Simulation summary

We ran DFT (r2SCAN) on the H_i-La_Hf complex in monoclinic hafnium dioxide [No. 14] (total magnetization (μB): 1 for q = -1, 0 for q = -2, metastable minimum for q = -1) (remark: one charge is never the lowest (negative U); the host also self-traps holes; from an extrapolated curve; such barriers missed their lab check, and real ones can be far lower) and found that its classical activation energy for hole capture at charge -2, from the CC diagram is 0.07 eV.
We ran DFT (r2SCAN) on the point defect Ag_i in α-quartz silicon dioxide (total magnetization (μB): 1 for q = 0, 0 for q = -1, metastable minimum for q = 0) (remark: one charge is never the lowest (negative U); from an extrapolated curve; such barriers missed their lab check, and real ones can be far lower) and found that its classical activation energy for hole capture at charge -1, from the CC diagram is 1.45 eV.
We ran hybrid DFT (HSE06) on the point defect Au_i in corundum (aluminium oxide) (total magnetization (μB): 0 for q = +3, 1 for q = +2, metastable minimum for q = +2) (remark: the same atoms are lower as another defect; such barriers missed their lab check, and real ones can be far lower) and found that its classical activation energy for hole capture at charge +2, from the CC diagram is 0.23 eV and its Marcus barrier for valence-band hole capture by the +2 charge state is 0.15 eV.
We ran DFT (r2SCAN) on the V_Ga-B_Ga complex in wurtzite gallium(III) nitride (total magnetization (μB): 1 for q = +2, 0 for q = +1, metastable minimum for q = +1) (remark: the same atoms are lower as another defect; the spin is unsure; may be a broken-symmetry spin state; one charge would lose its carrier to a band; such barriers missed their lab check, and real ones can be far lower) and found that its classical activation energy for hole capture at charge +1, from the CC diagram is 0.12 eV.
When the point defect As_O in β-gallia [No. 12] (O site with Ga coordination number 3 and average bond distance 1.87 Å, supercell moment 1 μB for charge +2, 0 μB for charge +1, metastable atomic arrangement for charge +2) is calculated with DD-r2SCAN (remark: one charge is never the lowest (negative U); from an extrapolated curve; such barriers missed their lab check, and real ones can be far lower), the E_b,n (classical, CC diagram, q = +2 before capture) is 0.86 eV.
We ran HISS on the point defect Si_i in β-silicon nitride (total magnetization (μB): 1 for q = -3, 0 for q = -4, metastable minimum for q = -3) (remark: an unsure charge correction; such barriers missed their lab check, and real ones can be far lower) and found that its E_b,n (classical, CC diagram, q = -3 before capture) is 0.00 eV and its Marcus activation energy for electron capture by the defect in charge state -3 is 0.00 eV.
When Ag on Ga's site in InGaZnO4 [P2/m] (with its cations ordered, net spin 1 μB at charge -1 and 0 μB at charge -2) is calculated with DFT (r2SCAN) (remark: one charge would lose its carrier to a band; from an extrapolated curve; such barriers missed their lab check, and real ones can be far lower), the classical activation energy for hole capture at charge -2, from the CC diagram is 0.23 eV.
When the V_Si-Ge_Si complex in diamond cubic silicon (total magnetization (μB): 0 for q = 0, 1 for q = -1, metastable minimum for q = -1) is calculated with DD-r2SCAN (remark: the spin is unsure; a lower electronic state was found; from an extrapolated curve; such barriers missed their lab check, and real ones can be far lower), the E_b,n (classical, CC diagram, q = 0 before capture) is 0.11 eV.
When the point defect Li_Zr in m-zirconium oxide (μ_tot(q = 0) = 1 μB, μ_tot(q = -1) = 0 μB) is calculated with DD-r2SCAN (remark: such barriers missed their lab check, and real ones can be far lower), the E_b,n (classical, CC diagram, q = 0 before capture) is 1.22 eV and the Marcus activation energy for electron capture by the defect in charge state 0 is 1.01 eV.
When a vacancy of Si next to interstitial F in zinc-blende SiGe [F-43m] (an ordered alloy, net spin 1 μB at charge 0 and 2 μB at charge -1) is calculated with hybrid DFT (HSE06) (remark: the same atoms are lower as another defect; the spin is unsure; from an extrapolated curve; such barriers missed their lab check, and real ones can be far lower), the E_b,n (classical, CC diagram, q = 0 before capture) is 0.20 eV and the classical activation energy for hole capture at charge -1, from the CC diagram is 0.51 eV.
When Co on Si's site in 4H-SiC [P63mc] (on the hexagonal site of Si, net spin 1 μB at charge 0 and 2 μB at charge -1, in a metastable form at charge -1) is calculated with hybrid DFT (HSE06) (remark: from an extrapolated curve; such barriers missed their lab check, and real ones can be far lower), the E_b,n (classical, CC diagram, q = 0 before capture) is 1.47 eV and the classical activation energy for hole capture at charge -1, from the CC diagram is 0.81 eV.
We ran DD-r2SCAN on Mo on In's site in bixbyite In2O3 [Ia-3] (on the In site with 6 O neighbours at a mean 2.19 Å, net spin 0 μB at charge +3 and 1 μB at charge +2) (remark: from an extrapolated curve; such barriers missed their lab check, and real ones can be far lower) and found that its E_b,n (classical, CC diagram, q = +3 before capture) is 0.11 eV.
When Co on Hf's site in HfZrO4 [Pc] (net spin 5 μB at charge 0 and 4 μB at charge -1) is calculated with HISS (remark: the same atoms are lower as another defect; a real capture probably passes through an excited state; the carrier changes its orbital on the way; the host also self-traps holes; from an extrapolated curve; such barriers missed their lab check, and real ones can be far lower), the classical activation energy for hole capture at charge -1, from the CC diagram is 0.01 eV.